AM05 predicts that a neutral As vacancy (site 3 of 4) in Ga4Al3P3As4 [R3m] (42-atom cell) (remark: doubtful: the moment doesn't fit the electron count, so bands are partly filled on this k-mesh) has a total magnetic moment per cell of 0.778 μB and a largest local magnetic moment (spin contribution) of 0.171 μB.
HISS predicts that neutral antisite Pt on the Mn sublattice in MnPt4Pd3 [I4/mmm, no. 139] (32-atom cell) (remark: doubtful) has a total magnetic moment per cell of 26.25 μB.
DD-r²SCANH gives a substitutional Zn impurity at the Al site (site 4 of 4) in InGa3Al4N8 [P3m1, no. 156] (1 in 12) (remark: doubtful) a total magnetic moment per cell of 0.111 μB and a largest local magnetic moment (spin contribution) of 0.022 μB.
revTPSS predicts that a neutral As vacancy (site 2 of 5) in Al6As5Sb [P3m1, no. 156] (48-atom cell) (remark: doubtful: the moment doesn't fit the electron count, so bands are partly filled on this k-mesh) has a total magnetic moment per cell of 0.772 μB and a largest local magnetic moment (spin contribution) of 0.041 μB.
HSE12 predicts that a substitutional H impurity at the N site in antiperovskite Mn4N (1 in 7) has a total magnetic moment per cell of 108.4 μB and a largest local magnetic moment (spin contribution) of 4.182 μB.
r²SCAN+rVV10 predicts that a substitutional Ta impurity at the W site in K3HWOS4 [Pmn2_1, no. 31] (1 in 4) has a total magnetic moment per cell of 1 μB and a largest local magnetic moment (spin contribution) of 0.203 μB.
PBEsol gives In substituting for Cd (next to 4 Se) in Cd3Zn2Se2Te3 [Cm] (1 in 9) (remark: doubtful: the moment doesn't fit the electron count, so bands are partly filled on this k-mesh) a total magnetic moment per cell of 0.556 μB and a largest local magnetic moment (spin contribution) of 0.108 μB.
LDA+U predicts that Zn substituting for Si in thortveitite (Sc2Si2O7) [C2/m] (1 in 8) has a total magnetic moment per cell of 2 μB and a largest local magnetic moment (spin contribution) of 0.533 μB.